- BaMnAsCl (space group No. 8), +3.6% biaxial strain in the (001) plane: HSE06 hybrid DFT largest local magnetic moment (spin contribution) 4.453 Bohr magnetons